formula; system; method; remark; net growth per cycle (GPC) of Ru at 400 °C [atoms/nm²]
Ru growth on Ru(0001) by thermal ALD, half-cycle A: Ru(PF₃)₅, half-cycle B: O₂; doses: 10 Pa for 2 s then 100 Pa for 10 s, with 5 s purges; a mean-field microkinetic model on r²SCAN+rVV10//rev-vdW-DF2 (worse than guessing on published processes); "this model missed its lab check; self-limited growth"; 2.3